Simulation summary

We ran r²SCAN on L12 MnPt3 and found that its wavenumber of the lowest-lying optical phonon at the Brillouin zone centre (negative if imaginary) is 118.8 cm-1.
When MoCr5 (C2/m) is calculated with HSE, the wavenumber of the lowest-lying optical phonon at the Brillouin zone centre (negative if imaginary) is 162.6 cm-1.
We ran GGA-PBEsol on Zn6HfO8 (Fm-3m) and found that its wavenumber of the lowest-lying optical phonon at the Brillouin zone centre (negative if imaginary) is 44.84 cm-1 and its signed birefringence (nε − nω) is 0.000.
We ran GGA-PBEsol on Mg4PdCu (I422) and found that its wavenumber of the lowest-lying optical phonon at the Brillouin zone centre (negative if imaginary) is 127.6 cm-1.
We ran GGA-PBEsol on ordered Cd0.2Zn0.8S0.8Te0.2 (R3m) and found that its wavenumber of the lowest-lying optical phonon at the Brillouin zone centre (negative if imaginary) is 32.86 cm-1.
When ordered Hf0.25Zr0.5Ti0.25O2 (I-42m) is calculated with r²SCAN, the wavenumber of the lowest-lying optical phonon at the Brillouin zone centre (negative if imaginary) is 105.2 cm-1.
When SnTiSi2O7 (C2) (on the lattice of SnZrSi2O7) is calculated with r²SCAN, the wavenumber of the lowest-lying optical phonon at the Brillouin zone centre (negative if imaginary) is -48.38 cm-1, the mean electronic dielectric constant ε∞ is 4.724 and the isotropically averaged refractive index n(λ → ∞) is 2.174.
When CaAg2In (Fm-3m) (at 6 GPa) is calculated with r²SCAN, the wavenumber of the lowest-lying optical phonon at the Brillouin zone centre (negative if imaginary) is 85.13 cm-1.
When Na2Bi2O2SSe (P4mm) (+1.5% uniaxial strain along [001], other dimensions held) is calculated with r²SCAN, the wavenumber of the lowest-lying optical phonon at the Brillouin zone centre (negative if imaginary) is -44.40 cm-1, the mean electronic dielectric constant ε∞ is 7.200 and the isotropically averaged refractive index n(λ → ∞) is 2.683.
When TiSi5C6 (P3m1) is calculated with HSE, the wavenumber of the lowest-lying optical phonon at the Brillouin zone centre (negative if imaginary) is 84.20 cm-1.
We ran GGA-PBEsol on CsHF (C2/m) (-0.75% uniaxial strain along [100]) and found that its wavenumber of the lowest-lying optical phonon at the Brillouin zone centre (negative if imaginary) is 35.47 cm-1, its mean electronic dielectric constant ε∞ is 2.199 and its isotropically averaged refractive index n(λ → ∞) is 1.483.
When L12 FePd3 (+1.5% biaxial strain in the (110) plane) is calculated with HSE, the wavenumber of the lowest-lying optical phonon at the Brillouin zone centre (negative if imaginary) is 120.4 cm-1.
When Ga4SnBi2Se (I-42m) is calculated with GGA-PBEsol, the wavenumber of the lowest-lying optical phonon at the Brillouin zone centre (negative if imaginary) is 36.94 cm-1.
We ran r²SCAN on SrGaBS4 (P4/nbm) and found that its wavenumber of the lowest-lying optical phonon at the Brillouin zone centre (negative if imaginary) is 57.14 cm-1, its mean electronic dielectric constant ε∞ is 4.524, its isotropically averaged refractive index n(λ → ∞) is 2.127 and its signed birefringence (nε − nω) is 0.213.
When Mg5ZnS3Se3 (R3) is calculated with GGA-PBEsol, the wavenumber of the lowest-lying optical phonon at the Brillouin zone centre (negative if imaginary) is 63.52 cm-1.
When ordered Hf0.5Zr0.5S2 (P2/m) is calculated with rVV10, the wavenumber of the lowest-lying optical phonon at the Brillouin zone centre (negative if imaginary) is 21.04 cm-1.